Calculated properties

DD-PBE0 on HSE06 geometries gives yttrium replacing zirconium (Y_Zr) in ZrHfO4 (Pc, no. 7) (polar orthorhombic phase, Hf and Zr in alternate (001) planes, charge 0, spin 1/2, about C1 symmetry, nucleus: O with 2 Hf at 2.08 to 2.12 Å and 1 Zr at 2.21 Å, 2.71 Å from the atom with the most spin) (remark: a lower, rearranged state exists) an isotropic ¹⁷O hyperfine constant A_iso of -7.51 MHz, an electron–nuclear dipolar coupling constant T for ¹⁷O (A∥ = A_iso + 2T) of -9.40 MHz, a ¹⁷O quadrupolar coupling constant C_Q of 0.83 MHz and a net unpaired spin inside the atomic Voronoi polyhedron of 0.054 electrons.